Computed values

amorphous In-Ga-Zn-O (In:Ga:Zn = 3:2:1), 13 O atoms (those within 4 Å of the defect) at an O vacancy (charge +2; the missing O was bonded to 4 In; nearest metals In at 2.4 Å, In at 2.6 Å, In at 2.6 Å, In at 2.7 Å and Ga at 3.8 Å) by r2SCAN (remark: not checked against measurements; a learned potential made the glass; without the cell's charged background, about 0.2 eV higher per unit of positive charge) => average initial-state O 1s BE shift vs. the same atoms in the defect-free cell 0.15 eV
β-Si3N4, Si-site Sc by r2SCAN with HSE06 band edges + a polaron self-interaction correction (remark: this method missed its lab check on levels) => zero-phonon energy for electron capture at a centre of charge 0 4.82 eV, lattice relaxation energy for electron capture by the 0 charge state 0.75 eV, mean energy of the phonons coupled to electron capture by a center of charge 0 88 meV, S (Huang–Rhys, lower bound) for e⁻ capture at q = 0 8.5, classical energy barrier to non-radiative electron capture by the defect in charge state 0 5.53 eV, emission linewidth at room temperature for electron capture by the 0 charge state 0.63 eV
amorphous In-Ga-Zn-O (In:Ga:Zn = 2:1:1), In atom (with a share of the trapped electrons; neighbours O at 2.10, 2.11, 2.13 and 2.54 Å; nearest metal In at 2.98 Å; 1.7 Å from the defect) at an O vacancy (charge 0; the missing O was bonded to 4 In; nearest metals In at 1.7 Å, In at 1.9 Å, In at 2.4 Å, In at 2.7 Å and In at 3.6 Å) by LAK on r2SCAN geometries (remark: such values missed their lab check, which had only other elements; a learned potential made the glass) => ¹¹⁵In NQCC (C_Q) -181 MHz, asymmetry parameter η of the electric field gradient tensor 0.72
gaseous TaOI2, name: diiodooxotantalum by CCSD(T)//ωB97X-D3(BJ) (remark: not checked against measurements; probably a little low, as the bonds to iodine come out too short) => E(neutral) − E(anion) with both at the neutral equilibrium geometry 1.90 eV
clean AlN(10-10), band of the N-H stretch of NH bonded to Al and N (one mode per cell) at the reacting site after the step N2H4(g) → N2H3* + H* (at two bonded surface atoms (bare Al and bare N)), 1.2 nm² cell by rev-vdW-DF2 (remark: not checked against measurements; the product may have lower forms) => surface-normal component of the infrared intensity per cell 0.1 km/mol
oxygen vacancy in amorphous In–Ga–Zn–O (In:Ga:Zn = 3:1:1), Fermi energy at EC, chemical potential set by ½O2 by HISS (remark: a learned potential made the glass; not checked against measurements; some of its traps are shallow in r2SCAN, and may ionise in a larger cell) => standard deviation of the formation energy over sites, charge state 0 0.50 eV
gas-phase reaction Sr(iPrCp)2 → Sr(iPrCp) + iPrCp by CCSD(T)//PBE0-D3(BJ) (remark: not checked against measurements) => enthalpy of bond dissociation at 298 K 380.3 kJ mol⁻¹
cuprite Cu2O, Cu-site Pt by r2SCAN => QTAIM charge of the Pt atom with the defect in the +1 charge state 0.13 e, QTAIM charge of the Pt atom with the defect in the 0 charge state 0.02 e, QTAIM charge of the Pt atom with the defect in the -1 charge state -0.13 e